Calculations on ordered V2Ge0.5Si0.5N (space group P-6m2) with PET-OMAD-S (machine-learned potential) (remark: without LO-TO splitting) yield a highest zone-center phonon of 616 cm⁻¹.
With r2SCAN, we obtain for ordered Cd0.75Zn0.25Te (space group Amm2) (-3% uniaxial strain along [100]) a lowest optical phonon at the zone centre (negative if imaginary) of 27.18 cm⁻¹.
With HSE06, we obtain for Al4N2PAs (space group I-42m) a lowest optical phonon at the zone centre (negative if imaginary) of 175.9 cm⁻¹.
With PBEsol, we obtain for CaNiPN (space group P4/nmm) a density of states within about 0.2 eV of the Fermi level of 0.389 states/eV per atom, a shear modulus (Hill average) of 70.39 GPa, a Young's modulus (Hill average) of 179.1 GPa, an elastic constant C11 of 205.4 GPa, an elastic constant C12 of 83.52 GPa and an elastic constant C13 of 82.25 GPa.
Calculations on CuAlS2 (space group P63/mmc) with r²SCAN+D4 yield a lowest optical phonon at the zone centre (negative if imaginary) of 22.52 cm⁻¹, a mean electronic relative permittivity of 6.317 and a long-wavelength refractive index (mean over directions) of 2.513. As measured, CuAlS2 (chalcopyrite, I-42d) has a refractive index of 2.4.
With HSE06, we obtain for Lu3LiAl2 (space group P4/mmm) a lowest optical phonon at the zone centre (negative if imaginary) of 62.88 cm⁻¹.
With HSE06, we obtain for Li3VSe2Te2 (space group Cmm2) a calculated smallest direct gap of 2.286 eV.
With PET-OMat-S (machine-learned potential), we obtain for V4W (space group R-3m) a formation energy of 0.0 eV per atom.
With WC, we obtain for Hf2ZrC3 (space group I4/mmm) a density of states within about 0.2 eV of the Fermi level of 0.141 states/eV per atom.
With HSEsol, we obtain for cubic BaNbO3 a density of states within about 0.2 eV of the Fermi level of 0.175 states/eV per atom.
Calculations on BaMg2Ge2 (space group I4/mmm) (on the lattice of BaMg2Au2) with r²SCAN+SOC yield a calculated band gap of 0.0 eV.
Calculations on ZrTaPt (space group P4/nmm) with PET-OMat-S (machine-learned potential) yield a shear modulus (Hill average) of 40.10 GPa, a Young's modulus (Hill average) of 110.4 GPa, an elastic constant C11 of 208.3 GPa, an elastic constant C12 of 139.8 GPa, an elastic constant C13 of 134.6 GPa and an elastic constant C33 of 149.4 GPa.
With DD-RSH-CAM, we obtain for NaLi2AuI4 (space group I-42m) (on the lattice of NaLi2AgI4) a calculated band gap of 4.8 eV.
With evGW@r²SCAN, we obtain for ordered In0.875Al0.125P (space group F-43m) a calculated band gap of 1.7 eV.
With AM05, we obtain for TaTiMo10 (space group P-1) (remark: doubtful: it includes the strain energy of another functional's geometry) a formation energy of -0.1 eV per atom.
Calculations on Ca2CdTeO6 (space group R3) with SevenNet-l3i5+D3(BJ) (machine-learned potential) yield a lowest optical phonon at the zone centre (negative if imaginary) of 113.5 cm⁻¹.